When an O atom (neighbours Zn at 2.05 Å (which has 4 O), In at 2.15 Å (6 O), In at 2.21 Å (5 O), In at 2.27 Å (6 O); 2.4 Å from the defect) at an O vacancy (charge +2; the missing O was bonded to 4 In; nearest metals In at 2.2 Å, In at 2.4 Å, In at 2.4 Å, In at 2.4 Å and Zn at 3.6 Å) in In-Ga-Zn oxide (amorphous, 5:1:3 metal atomic ratio) (1 eV broadening, energy scale calibrated to ZnO's measured peak) is calculated with r2SCAN with half a core hole (remark: such values missed their lab check; a learned potential made the glass), the photon energy at which the O K-edge absorption cross section first reaches 0.25 Mb is 531.55 eV, the O K-edge XAS centroid (528–548 eV) is 538.01 eV, the O K-edge XANES peak energy (peak 1 of 4) is 533.7 eV, the photon energy of O K-edge absorption peak 2 of 4 is 537.4 eV, the hν at O K-edge XAS peak 3 of 4 is 539.3 eV and the 4th peak energy in O K-XANES (of 4 peaks) is 546.1 eV.
When an isolated pair of neutral Li and B atoms (lowest electronic state found, relative to the separate atoms) is calculated with scalar-relativistic MP2 (remark: not checked against measurements), the interatomic potential energy U(r) at r = 1.2 Å is 3.774 eV, the interatomic potential energy U(r) at r = 1.3 Å is 2.291 eV, the interatomic potential energy U(r) at r = 1.4 Å is 1.190 eV, the interatomic potential energy U(r) at r = 1.5 Å is 0.400 eV, the interatomic potential energy U(r) at r = 1.6 Å is -0.137 eV and the interatomic potential energy U(r) at r = 1.8 Å is -0.830 eV.
We ran r2SCAN+rVV10 on t-Hf₀.₅Zr₀.₅O₂:Cr (P42/nmc) with 6.25% Cr on the cation sublattice and 1.56% charge-compensating V_O on the O sublattice (stress-free, one quasi-random Hf15Zr15Cr2O63 cell) (remark: not checked against measurements; the tetragonal cell is distorted, and is tetragonal only on average) and found that its ⟨ε∞⟩ is 4.91.
We ran GGA-PBEsol on polar orthorhombic (Pca21) HfO2 with Ca on 6.25% of the cation sites and compensating vacancies on 3.12% of the O sites ((001) film at -2% biaxial strain, one quasi-random Hf30Ca2O62 cell) (remark: not checked against measurements) and found that its a lattice parameter is 5.133 Å, its lattice constant b is 4.921 Å and its cell parameter c is 5.154 Å.